DFT results

Compound & System & Theory & Remark & Result \\
\hline
gas-phase ion-pair formation e⁻ + SiCl2(py) → SiCl2⁻ + pyridine⁺ + e⁻ & py: pyridine & PBE0-D3(BJ)//ωB97X-D3(BJ) & not checked against measurements & thermochemical threshold Eth(0 K) 8.74 eV \\
a-InGaZnO4 & Zn atom (bonded to 4 O at 1.89 to 2.08 Å), non-defective cell, melt-quench realization 8 & r2SCAN with semicore states & such values missed their lab check; a learned potential made the glass & ⁶⁷Zn NMR quadrupolar coupling parameter C_Q 21.7 MHz \\
O2 as a molecular interstitial in an amorphous oxide with cation composition In:Ga = 3:1 & void-adjacent site where it sits as triplet O2 in charge state 0, neither O bonded to a metal & DFT (r2SCAN) & a learned potential made the glass; not checked against measurements, and a related check on crystals missed; one site in one model & correlation energy U including structural relaxation 0.45 eV \\
surface reaction Al(CH3)2(ads) + CuCl(ads) → Al(CH3)2Cl(ads) + Cu(ads) on Al-terminated θ-CuAl2(001) & - & r2SCAN+rVV10//rev-vdW-DF2 & this method puts whole depositions too far uphill; the surface itself rearranges & reaction energy relative to isolated adsorbed species, without coadsorbate interactions -0.39 eV \\
α-cristobalite SiO2(101) with 4.9 single silanols per nm² & reaction O-H* + Ru(EtCp)(dmpd) → O-Ru(EtCp)* + Hdmpd (first ligand exchange; dmpd = 2,4-dimethylpentadienyl), 1.63 nm² cell & RPBE//r2SCAN+rVV10 & not checked against measurements & E_ads before reaction (negative = bound) 0.09 eV; net reaction energy including product desorption, from separated reactants to separated products 1.19 eV; best-site reaction energy including product desorption, from separated reactants to separated products (best of the sites found) 1.22 eV; reaction energy from separated reactants to adsorbed products, before desorption 1.10 eV; energy required to desorb the gaseous product 0.08 eV \\
amorphous In-Ga-Zn-O (In:Ga:Zn = 3:1:1) & Ga atom (bonded to 4 O; 3.23 Å from the defect) at interstitial H (charge -1; as H on metal; nearest metals In at 1.9 Å, In at 1.9 Å, Ga at 2.7 Å, Zn at 3.0 Å and Zn at 3.0 Å) & HSE06 on r2SCAN geometries & such values missed their lab check; a learned potential made the glass; usually not the lowest form at this charge; includes a lasting rearrangement of the glass & ⁷¹Ga quadrupolar coupling constant C_Q -20.3 MHz \\
the fcc Rh(111) / 6 atomic planes of rock-salt TiN(001) / fcc Rh(111) junction & listed from the bottom up, matched at 16:11:16 surface cells, strained by up to 1.6%, each crystal's close-packed rows turned from the last one's by 4° then 4°, the two leads twinned & LDA + Landauer transport & the same calculation in r2SCAN missed its lab check on sharp joins of pure metals; an idealized interface; its magnetic state is unsure & spin-up areal resistance 7.60 fΩ m²; spin-down specific resistance 7.60 fΩ m² \\
a vacancy of O at the head-to-tail 90° domain wall on (101) in tetragonal PbTiO3 & charge +2, defect at (0, 0.5, 0.5) of the non-polar parent's cell, one defect per 89 Å² of wall & PBEsol on r2SCAN+rVV10 geometries & not checked against measurements; the periodic cell distorts the wall's potential step; uncorrected for its images' field, which can attract the wall & trapping energy of the defect at the domain wall, positive if attractive 0.051 eV; magnitude of ΔE between the domains on either side of the wall 0.260 eV \\
gaseous CF3CF2CHF2 & name: 1,1,1,2,2,3,3-heptafluoropropane & r2SCAN-D4//ωB97X-D3(BJ) & - & adiabatic IP 11.30 eV \\
gas-phase dissociative electron attachment e⁻ + Si(vinyl)Cl2 → SiCl2 + C2H3⁻ & - & ωB97M-V//ωB97X-D3(BJ) & not checked against measurements & thermochemical threshold Eth(0 K) 1.53 eV \\
fluorine substituting for oxygen in amorphous indium gallium oxide with In:Ga = 1:5 & at an O site with original Ga–O bond lengths of 1.84, 1.90 and 1.98 Å, EF at the CBM, referenced to ½F2 and ½O2 & HISS & a learned potential made the glass; not checked against measurements; one site in one model & E_form, charge state +1 0.23 eV \\
rutile-structured TiO2 with Ti-site Ge substitution (1 in 8 f.u.) & (110) film coherently strained to SnO2, space group P1, ideal rutile axes with a ≤ b & DFT (LDA) & not checked against measurements; for one orientation of the dopants; the cell is polar, so this may be a frozen ferroelectric's response; undoped rutile TiO2 comes out much too soft; includes local shifts around the defects & ionic polarization calculated from formal charges 27.8 μC/cm2 \\